Simulation summary

[HSE06] RbK5P2 in P3m1, +0.75% biaxial strain in the (0001) plane: lowest zone-centre optic mode frequency (negative when imaginary) = 49.81 cm⁻¹
[rigid-ion Morse (force field)] strontium orthostannate in Cmce, under an applied pressure of 2.5 GPa (remark: doubtful): lowest zone-centre optic mode frequency (negative when imaginary) = -79.31 cm⁻¹
[PET-OMAD-S (machine-learned potential)] LaPd4Zn in F-43m: lowest zone-centre optic mode frequency (negative when imaginary) = -36.77 cm⁻¹
[PBEsol] Cd2Mn3SSe4 in R3m, fixed Cd2Zn3SSe4 cell: lowest zone-centre optic mode frequency (negative when imaginary) = 20.31 cm⁻¹